formula & space group & case & method & E_vac − E_F [eV] & experiment \\
\hline
γ-molybdenum monocarbide(0001) & - & terminated by half a layer of C, with Mo beneath & r2SCAN & 5.8 & MoC (phase not stated): work function = 3.8 eV \\
Co3Ge4(010) & C2/m & Co3Ge4-terminated, with Co3Ge4 beneath & r2SCAN & 4.6 & - \\
CoIr4(100) & I4/m & terminated by half a layer of Co, with Ir beneath & r2SCAN & 5.0 & - \\
Hf3P2(013) & Pnma & P-terminated, with P and 2 Hf beneath & r2SCAN & 3.7 & - \\
ScNi5(10-11) & P6/mmm & terminated by half a layer of Ni, with Ni and ScNi2 beneath & r2SCAN & 4.3 & - \\
Tb2Ni2Zn(001) & Immm & Tb-terminated, with Ni2Zn beneath & r2SCAN & 2.6 & - \\
MgPd2Cu & Fm-3m & (100) surface, ending in MgCu over 2 Pd & r2SCAN & 3.2 & - \\
YMgNi4(311) & F-43m & terminated by half a layer of Ni, with Y beneath & r2SCAN & 3.6 & - \\
ordered W0.25Mo0.75(100) & P4/mmm & terminated by half a layer of Mo, with WMo beneath & r2SCAN & 3.8 & - \\
TlFe2S2(041) & Cmcm & terminated by half a layer of Tl, with S beneath & r2SCAN & 3.8 & - \\
NiAs-type titanium monoarsenide(10-11) & - & As-terminated, with Ti beneath & r2SCAN & 4.7 & - \\
TbIrSi3(100) & I4mm & TbIrSi3-terminated, with TbIrSi3 beneath & r2SCAN & 4.3 & - \\